First-principles data

Task: estimate the rev-vdW-DF2 result for dicobalt hexacarbonyl tert-butylacetylene (CCTBA) on bare palladium (111) (undissociated, 0.61 molecules/nm²) (remark: partly dissociated, with a bond stretched by over 18%).
Answer: min. d(C–Pd), adsorbate C to surface Pd 1.99 Å

Task: estimate the HSE06 on r²SCAN geometries result for ZnO (hexagonal, P63mc) with 2.78% Tl occupancy on the Zn site (1.2×10²¹ cm⁻³) (neutral dopants arranged periodically, fixed undoped r2SCAN cell, without spin-orbit interaction) (remark: not checked against measurements; unreliable, as the coarse k-mesh may polarize the carriers falsely; its carriers are neither clearly free nor bound).
Answer: supercell magnetic moment per dopant atom 1 Bohr magnetons, site-projected magnetic moment of Tl 0.24 Bohr magnetons and mag. moment on the atoms bonded to Tl 0.43 Bohr magnetons

Q: What does DD-r²SCAN give for a N_O-Zn_Al pair in alpha-alumina (R-3c, rhombohedral) (minimum-energy configuration at every charge state) (remark: the pair may not be bound; not checked against measurements)?
A: The Ω_rel for q = -2 with E_F at the valence-band maximum is 10.0 Å^3, the trace of the relaxation volume tensor for q = -2, E_F at the CBM is -6.1 Å^3, the strain derivative of the defect formation energy, dE_f/dε, for biaxial tension in the (001) plane, q = -2, E_F at the VBM is -462 meV/%, the lowest slope of formation energy vs. tensile strain among defect orientations, uniaxial stress along [100], charge -2, Fermi level at the valence band maximum is -172 meV/% and the max ∂E_form/∂ε for [100] uniaxial stress, tension positive, maximum taken over orientations, charge state q = -2, ε_F = VBM is -155 meV/%.

Q: What does r²SCAN on r²SCAN+rVV10 geometries give for a Ta atom (in C8H24N4Ta; bonded to 4 N, and to 3 O of the surface) of the adsorbed product of the step Ta(NMe2)5 → Ta(NMe2)4* + NMe2* on bare, unpassivated (101) surface of the anatase polymorph of TiO2 (0.86 nm⁻² coverage) (remark: the product may have lower forms)?
A: The Bader charge on Ta in the ground state is 2.72 e, the Bader charge on Ta in the core-hole state, including the charge of the hole is 2.47 e and the increase in the adsorbate's Bader electron population with the core hole (an overestimate of the charge transfer) is 0.50.

Task: estimate the rev-vdW-DF2 result for cyclo[CH2CHCHCHCHCH] adsorbed on Ru(0001) precovered with 5.9 Cl per nm² (slab area 1.02 × 10⁻¹⁴ cm² per cell).
Answer: minimum bond length from adsorbed-species carbon to surface ruthenium 2.17 Å and longest carbon-carbon bond length in the adsorbate 1.50 Å

Q: What does GGA-PBEsol give for substitutional Bi on the Pt site at the 1/2⟨110⟩ 60° dislocation in cubic Pt (platinum) (Fm-3m, cubic) (dislocation with b = 1/2⟨110⟩ lying along ⟨110⟩ in the (111) slip plane, defect–image distance 8.3 Å along the line)?
A: The nearest-neighbor distance of Bi in the bulk is 2.79 Å and the Löwdin charge of Bi in the bulk is 0.09 e.

Q: What does r²SCAN give for interstitial H in amorphous In-W oxide (In:W = 14:1) (charge -1, as a hydroxyl whose O is bonded to In at 2.14 Å, In at 2.26 Å, In at 2.62 Å, with the next O 1.82 Å from H) (remark: a learned potential made the glass; this method's wavenumbers just missed their lab check)?
A: The harmonic vibrational frequency of the O-H stretch is 3547 cm^-1, the O–H distance is 0.974 Å and the Bader charge of the hydrogen atom is 0.60 e.

Q: What does one-shot HSE06 on r²SCAN+rVV10 orbitals and geometries give for a freestanding (010)-oriented antipolar Pbca ZrO2 thin film with a thickness of 6 cation layers (indices based on a 10.1 × 5.3 × 5.1 Å unit cell, F substituted for 2 O per 51 Å² on each face, 2 F per O removed) (remark: not checked against measurements; the bare film is only metastable)?
A: The E_sub per substitution of 2 F for one O on the pristine slab, using HF and producing H2O (negative when energetically favoured) is -2.690 eV and the ΔIP vs. bare film (bulk VBM reference, mean of both surfaces) is -0.61 eV.

Task: estimate the LAK on r²SCAN geometries result for an O atom (bonded to 3 In at 2.04 to 2.22 Å) in non-crystalline In–Ga–Zn oxide with [In]:[Ga]:[Zn] = 4:1:1 (defect-free, melt-quenched sample 7) (remark: such values missed their lab check; a learned potential made the glass).
Answer: ¹⁷O NMR quadrupolar coupling parameter C_Q 4.65 MHz

Task: estimate the r²SCAN-D4//ωB97X-D3(BJ) result for the reaction Fe(CO)3(PF3)(g) + e⁻ → Fe(CO)3(g) + PF3⁺(g) + 2e⁻ (remark: not checked against measurements; a ground state's spin is unsure).
Answer: thermochemical onset at 0 K 12.56 eV

Q: What does r²SCAN give for In_i in cubic TiN (titanium nitride) (Fm-3m, cubic) (remark: not checked against measurements; it pushes an atom of Ti off its site)?
A: The solution energy of In relative to bulk In is 14.57 eV.

Task: estimate the PBEsol ΔSCF on r²SCAN+rVV10 geometries result for a Cl atom (in Cl2HSi; bonded to Si) of reacted SiHCl3 (split into Cl2HSi (on Al) and Cl (on Al)) on bare Al(111) (coverage 0.91 per nm²) (remark: its lab check passed, but had no case like this; other products may be lower).
Answer: BE(Cl 2p3/2) relative to the Fermi edge with single-line experimental calibration 199.31 eV

Q: What does GGA-PBEsol give for ordered V-for-Mo substitution (1 per 16 Mo sites) in Mo (molybdenum) (Im-3m, cubic) (neutral Mo15V supercell, space group Pm-3m, uniaxial tension along [100], transverse stresses relaxed)?
A: The true stress at 1% tensile strain is 3.90 GPa, the true stress at 2.5% tensile strain is 9.29 GPa, the true stress at 5% tensile strain is 17.2 GPa, the true stress at 7.5% tensile strain is 24.0 GPa, the true stress at 10% tensile strain is 28.4 GPa and the true stress at 11.2% tensile strain is 29.5 GPa.

Task: estimate the r²SCAN ΔSCF on HSE06 geometries result for a Si atom (bonded to 1 O at 1.62 Å and 3 Si at 2.33 to 2.34 Å; bonded to the added O; 9.0 Å into the Si from the interface) at interstitial O (charge 0; 7.9 Å into the Si from the interface) in a stack of (110)Si/SiO2 structure (remark: atoms' shifts narrowly missed their lab check; one small model of the interface; the frozen core made Si's shifts 12% too large in test molecules).
Answer: ΔE_B(Si 2p) relative to the same atom in the defect-free system 0.60 eV

Task: estimate the harmonic transition-state theory on optB88-vdW//rev-vdW-DF2 result for the reaction Rh(cyclo[CH2CH2CHCHCH2CHCHCH])* → Rh* + cyclo[CH2CH2CHCHCH2CHCHCH]* on Rh(100) (remark: the same calculation in rev-vdW-DF2 missed its lab check on barriers; DFT didn't follow the whole path).
Answer: log10 k_f(200 °C) in s⁻¹ 2.8, log10 k_f(300 °C) in s⁻¹ 4.4, log10 k_f(400 °C) in s⁻¹ 5.6 and log10(k_rev/s⁻¹) at 300 °C, per site at unit coverages 2.0

Q: What does rev-vdW-DF2 give for CO on η2-CuAl(001), Al/Cu termination, axes chosen so that b < c < a?
A: The minimum bond length from adsorbed-species carbon to surface aluminum is 2.01 Å and the C–O bond length in the adsorbate is 1.15 Å.

Q: What does HSE06 ΔSCF on r²SCAN geometries give for a Ga atom (neighbours O at 1.81, 1.89 and 1.91 Å; H at 1.61 Å; nearest metal In at 2.97 Å; 1.61 Å from the defect) at an O vacancy holding one H (charge -1; as H on metal; the missing O was bonded to 3 In and 1 Ga; nearest metals Ga at 1.9 Å, In at 2.4 Å, In at 2.6 Å, In at 2.7 Å and In at 3.1 Å) in a-In-Ga-O (cation ratio In:Ga = 1:1) (remark: not checked against measurements; a learned potential made the glass; it may ionize in a larger cell; metals trap two of the electrons, and in HSE06 such forms are almost never as stable as charge +1; includes a lasting rearrangement of the glass; without the cell's charged background, about 0.2 eV higher per unit of positive charge)?
A: The Ga 2p core-level binding energy shift relative to the Ga average in the defect-free film is 0.04 eV.

Q: What does G0W0@ωB97X-D3(BJ)//ωB97X-D3(BJ) give for gaseous Se(OH)(OiPr) (name: hydroxo(isopropoxo)selenium)?
A: The binding energy of occupied level 7, counted from the highest, with levels of like energy grouped is 13.9 eV, the binding energy of occupied level 8, counted from the highest, with levels of like energy grouped is 13.9 eV, the binding energy of occupied level 9, counted from the highest, with levels of like energy grouped is 15.2 eV, the binding energy of occupied level 10, counted from the highest, with levels of like energy grouped is 15.5 eV, the binding energy of occupied level 11, counted from the highest, with levels of like energy grouped is 16.2 eV and the binding energy of occupied level 12, counted from the highest, with levels of like energy grouped is 17.2 eV.

Q: What does r²SCAN on HSE06 geometries give for a vanadium atom occupying a titanium lattice site in antiferrodistortive strontium titanate (charge 0, spin 1/2, about C1 symmetry, nucleus: O with 1 V at 1.75 Å, 1 Ti at 2.19 Å and 2 Sr at 2.70 to 2.73 Å, 1.75 Å from the atom with the most spin) (remark: some of the distortion may be the host's own; in a test radical the isotropic part was over 25% off the all-electron value)?
A: The ¹⁷O isotropic hyperfine coupling constant is 8.51 MHz and the anisotropic ¹⁷O hyperfine coupling constant b (A∥ = a + 2b) is -1.77 MHz.

Q: What does LAK ΔSCF on r²SCAN geometries give for an In atom (with a share of the trapped electrons; neighbours O at 2.13, 2.18, 2.24 and 2.39 Å; nearest metal Ga at 2.73 Å; 1.68 Å from the defect) at an O vacancy (charge 0; the missing O was bonded to 2 In and 1 Ga; nearest metals Ga at 1.5 Å, In at 1.7 Å, In at 2.2 Å, Ga at 3.3 Å and Ga at 3.5 Å) in non-crystalline In–Ga–Zn oxide with [In]:[Ga]:[Zn] = 1:1:2 (remark: not checked against measurements; a learned potential made the glass)?
A: The In 3d core-level binding energy shift relative to the In average in the defect-free film is -0.29 eV.

Task: estimate the PW6B95-D3(BJ)//ωB97X-D3(BJ) (ωB97X-V for some structures) result for the encounter complex in the gas-phase silyl-transfer reaction between ReCl5 and SiH4 yielding Re(SiH3)Cl4 and HCl (multiplicity = 3) (remark: not checked against measurements; strong spin-orbit coupling is left out).
Answer: H(298 K) − ΣH(free reactants, 298 K) -4.1 kJ mol⁻¹

Q: What does PBE0-D3(BJ)/SMD//B3LYP-D4 give for H3PO4-mediated Ge–Si bond hydrolysis in GeH3–SiH3 (SiGe cluster model) in water (with 3 extra water molecules treated explicitly, 1 mol L⁻¹ etchant, direct pathway involving no adduct) (remark: this method missed its lab check; ωB97M-V's barriers for Ge and SiGe are far above those from measured etch rates)?
A: The ΔG‡ at 25 °C (maximum rise in G from the reactants or any prior minimum) is 185.2 kJ mol⁻¹ and the log10(k_Eyring/s⁻¹) per bond at 25 °C with 1 mol/L etchant is -19.6.

Q: What does r²SCAN give for a S_P-Zn_Ga pair in zincblende gallium phosphide (charge state 0) (remark: such values missed their lab check, which had only other elements; one k-point can split like atoms by about 0.3 eV)?
A: The mean initial-state P 2p binding energy shift of 3 atoms at 2.9 Å from the defect centre, relative to the pristine crystal is -0.34 eV, the mean initial-state Ga 2p binding energy shift of 3 atoms at 3.0 Å from the defect centre, relative to the pristine crystal is 0.47 eV, the mean initial-state P 2p binding energy shift of 2 atoms at 4.0 Å from the defect centre, relative to the pristine crystal is 0.08 eV, the mean initial-state Ga 2p binding energy shift of 3 atoms at 4.8 Å from the defect centre, relative to the pristine crystal is -0.11 eV and the mean initial-state P 2p binding energy shift of 3 atoms at 4.9 Å from the defect centre, relative to the pristine crystal is 0.11 eV.

Q: What does r²SCAN give for a F_O-Zr_Sc pair in cubic scandium oxide (Ia-3, cubic) (0 charge state, on the scandium site with 6 oxygen neighbors between 2.08 and 2.16 Å)?
A: The q_Bader(O) for one atom 2.1 Å from the defect center is -1.40 e, the q_Bader(O) for one atom 2.2 Å from the defect center is -1.40 e, the q_Bader(O) for one atom 2.3 Å from the defect center is -1.38 e, the q_Bader(O) for one atom 2.6 Å from the defect center is -1.39 e, the avg. Bader charge (2 Sc sites, 2.7 Å from defect center) is 2.08 e and the q_Bader(Sc) for one atom 3.1 Å from the defect center is 2.07 e.